r²SCAN predicts that Sr₃Cu₄Al₄ (space group I4̄3m, no. 217) has an absorption cross section per particle volume (C_abs/V) for a small sphere immersed in water, 400 to 700 nm of 21 μm²/μm³ and an absorption cross section per particle volume (C_abs/V) for a small sphere immersed in water, 700 to 1350 nm of 5.2 μm²/μm³.
r²SCAN gives Nd2Mn3Cu9P7 (space group P-6) an absorption cross section per particle volume (C_abs/V) for a small sphere immersed in water, 400 to 700 nm of 12 μm²/μm³ and an absorption cross section per particle volume (C_abs/V) for a small sphere immersed in water, 700 to 1350 nm of 3.3 μm²/μm³.
r²SCAN predicts that Zr₃Pt (space group Cmcm, no. 63) has an absorption cross section per particle volume (C_abs/V) for a small sphere immersed in water, 400 to 700 nm of 13 μm²/μm³ and an absorption cross section per particle volume (C_abs/V) for a small sphere immersed in water, 700 to 1350 nm of 3.8 μm²/μm³.
r²SCAN gives BaAuGaGe2 (space group I-4m2) an absorption cross section per particle volume (C_abs/V) for a small sphere immersed in water, 400 to 700 nm of 14 μm²/μm³ and an absorption cross section per particle volume (C_abs/V) for a small sphere immersed in water, 700 to 1350 nm of 5.7 μm²/μm³.
r²SCAN predicts that CuAu-I-type MnIr has an absorption cross section per particle volume (C_abs/V) for a small sphere immersed in water, 400 to 700 nm of 5.9 μm²/μm³ and an absorption cross section per particle volume (C_abs/V) for a small sphere immersed in water, 700 to 1350 nm of 3.1 μm²/μm³.
r²SCAN predicts that Pd7InBi2Sb2 (space group C2/m) has an absorption cross section per particle volume (C_abs/V) for a small sphere immersed in water, 400 to 700 nm of 17 μm²/μm³ and an absorption cross section per particle volume (C_abs/V) for a small sphere immersed in water, 700 to 1350 nm of 3.2 μm²/μm³.
r²SCAN gives Sc3Ru2Si3 (space group Cmcm) an absorption cross section per particle volume (C_abs/V) for a small sphere immersed in water, 400 to 700 nm of 13 μm²/μm³ and an absorption cross section per particle volume (C_abs/V) for a small sphere immersed in water, 700 to 1350 nm of 5.6 μm²/μm³.
r2SCAN+rVV10 predicts that SrZnBi2 (space group I4/mmm) has an absorption cross section per particle volume (C_abs/V) for a small sphere immersed in water, 400 to 700 nm of 9.5 μm²/μm³ and an absorption cross section per particle volume (C_abs/V) for a small sphere immersed in water, 700 to 1350 nm of 9.2 μm²/μm³.
r²SCAN predicts that Sr₂Au₃Zn₂ (space group Cmcm, no. 63) has an absorption cross section per particle volume (C_abs/V) for a small sphere immersed in water, 400 to 700 nm of 29 μm²/μm³ and an absorption cross section per particle volume (C_abs/V) for a small sphere immersed in water, 700 to 1350 nm of 4.8 μm²/μm³.
r²SCAN gives Y₃Pt₄Ga₄ (space group Immm, no. 71) an absorption cross section per particle volume (C_abs/V) for a small sphere immersed in water, 400 to 700 nm of 18 μm²/μm³ and an absorption cross section per particle volume (C_abs/V) for a small sphere immersed in water, 700 to 1350 nm of 5.2 μm²/μm³.
r²SCAN gives NbPd₈ (space group I4/mmm, no. 139) an absorption cross section per particle volume (C_abs/V) for a small sphere immersed in water, 400 to 700 nm of 9.6 μm²/μm³ and an absorption cross section per particle volume (C_abs/V) for a small sphere immersed in water, 700 to 1350 nm of 3.6 μm²/μm³.
r²SCAN gives Cr₄SnGeN₂ (space group P6̄m2, no. 187) an absorption cross section per particle volume (C_abs/V) for a small sphere immersed in water, 400 to 700 nm of 12 μm²/μm³ and an absorption cross section per particle volume (C_abs/V) for a small sphere immersed in water, 700 to 1350 nm of 4.3 μm²/μm³.
r²SCAN gives Ba₂Pd₃In₄Sn (space group P4̄m2, no. 115) an absorption cross section per particle volume (C_abs/V) for a small sphere immersed in water, 400 to 700 nm of 26 μm²/μm³ and an absorption cross section per particle volume (C_abs/V) for a small sphere immersed in water, 700 to 1350 nm of 5.2 μm²/μm³.
r²SCAN predicts that TaRuCu₂ (space group I4/mmm, no. 139) has an absorption cross section per particle volume (C_abs/V) for a small sphere immersed in water, 400 to 700 nm of 7.2 μm²/μm³ and an absorption cross section per particle volume (C_abs/V) for a small sphere immersed in water, 700 to 1350 nm of 3.4 μm²/μm³.
r²SCAN predicts that La₂Pd₃AgAl₄ (space group P4̄m2, no. 115) has an absorption cross section per particle volume (C_abs/V) for a small sphere immersed in water, 400 to 700 nm of 32 μm²/μm³ and an absorption cross section per particle volume (C_abs/V) for a small sphere immersed in water, 700 to 1350 nm of 5.2 μm²/μm³.
r²SCAN predicts that Mg₃Au₂ (space group P3̄m1, no. 164) has an absorption cross section per particle volume (C_abs/V) for a small sphere immersed in water, 400 to 700 nm of 17 μm²/μm³ and an absorption cross section per particle volume (C_abs/V) for a small sphere immersed in water, 700 to 1350 nm of 5.9 μm²/μm³.